Fe2Co3Ni3 (P-4m2, no. 115)
functional: r2SCAN+rVV10
density of states within about 0.2 eV of the Fermi energy: 0.635 states/eV per atom
spin polarization near EF: -56.89 %
maximum spin magnetic moment on a single atom: 2.968 μB